NbVMo₃ (001) surface (Cmcm, No. 63), d_slab = 4.4 Å / HSE06 / near-Fermi-level density of states (DOS, window half-width ≈ 0.2 eV) 0.699 states/eV per atom
Gd₂SCl₄ (001) surface (C2/c, No. 15), d_slab = 6.8 Å / r2SCAN / CBM depth below vacuum 3.2 eV
SnGe8C (Cm), neutral Ge interstitial, 30-atom cell, from the pure elements / PBEsol (remark: doubtful: the reference from which the result counts may be unsound) / formation enthalpy -1.0 eV
Mg₂ZnN₂ (110) surface (I4/mmm, No. 139), d_slab = 13.3 Å / rev-vdW-DF2 (remark: doubtful: it includes the strain energy of another functional's geometry) / surface energy σ 0.8 J m⁻²
Ti₃Mn₈Al (P3m1, No. 156), neutral manganese vacancy defect (Vac_{Mn}) (site 1 of 4), supercell of 36 atoms / optB88-vdW / near-Fermi-level density of states (DOS, window half-width ≈ 0.4 eV) 1.186 states/eV per atom / spin polarization ratio near the Fermi energy 2.75 % / net μ_spin per cell 4.373 μB / maximum atom-resolved spin moment 1.690 μB
Sn₄SbAs₃S₂Te₈ (Cm, No. 8) / LDA (remark: doubtful: it includes the strain energy of another functional's geometry) / ΔHf -0.2 eV atom⁻¹
Y3Cu2Zn4, (001) film, about 8 Å thick (on the ordered crystal's own axes), with Lu for the outermost Y / PBEsol / WF 3.7 eV
Mg₄B₁₅Ge (Cm, No. 8), middle one of the dopant pairs / TM (remark: doubtful: it includes the strain energy of another functional's geometry) / E(pair) − E(isolated defects) -0.812 eV